First-principles data

formula & symmetry & system & measured & method & remark & result \\
\hline
LiAg3 & #139 & - & - & LDA & - & volume 15.3 Å³ per atom \\
TlGaGe2Te2 & #160 & 2D form, layer count 1 & - & r²SCAN+rVV10 & doubtful: it includes the strain energy of another functional's geometry & formation energy -0.09 eV per atom \\
GeSi4C4Sn & #8 & In on the Si site (site 1 of 4), 1 out of 12 & - & PBE & doubtful & density of states within about 0.4 eV of the Fermi level 0.053 states/eV per atom \\
TiTa3NbC5 & Imm2 & - & - & LDA & - & density of states within about 0.2 eV of the Fermi level 0.313 states/eV per atom \\
Hg8SSeTe6 & Pmm2 & - & - & PBE & - & formation energy -0.14 eV per atom \\
BC2N & Pmm2 & - & BC2N (phase not stated): band gap 2.0 eV & mBJ & - & calculated widest gap near the Fermi level 2.787 eV; calculated gap between filled and empty levels 2.787 eV \\
ZrWN2 (11-20) surface & #187 & 3.6 Å thin film & - & PBEsol & - & work function 3.12 eV \\
C15 YAl2 & - & neutral vacancy on the Al sublattice, 48-atom simulation cell, Y-rich chemical potentials & - & MACE-MPA-0 (machine-learned potential) & - & formation energy 0.93 eV \\